r²SCAN+D3(BJ) gives gold(III) chloride (#14) a distance from gold to the furthest atom in its first coordination sphere of 2.356 Å.

r²SCAN gives AuO₂Pt (#10) (-2% uniaxial strain parallel to [001]) a distance from gold to the furthest atom in its first coordination sphere of 3.344 Å and an average lateral strain of 1.020 %.

r²SCAN predicts that NiPtAu2Ag4 (Pm) (-1.5% biaxial strain in the (001) plane) has a distance from gold to the furthest atom in its first coordination sphere of 2.980 Å and a perpendicular strain ε⊥ along the (001) normal of 1.399 %.